DFT results

thermal ALD of Ru on Ru(0001) from Ru(chd)(CO)3, then O3, doses: 10 Pa for 2 s then 100 Pa for 10 s, with 5 s purges, chd: 1,3-cyclohexadiene / a mean-field microkinetic model on r2SCAN+rVV10//rev-vdW-DF2 (worse than guessing on published processes) (remark: this model missed its lab check; the model has no sink for the precursor's carbon, so any that stays limits growth; unlimited, CVD-like growth from an endless supply of gas, with solid C favoured) / net areal density of Ru atoms added per cycle at 200 °C 200 atoms/nm² / net areal density of Ru atoms added per cycle at 300 °C 25000 atoms/nm² / net areal density of Ru atoms added per cycle at 400 °C 120000 atoms/nm²